compound & space group & case & functional & V/N [Å³/atom] \\
\hline
Sr-Ca-Ga compound SrCa$_2$Ga$_4$ & Immm & +2.4% equibiaxial strain in (001) & PET-OMAD-S (machine-learned potential) & 26.1 \\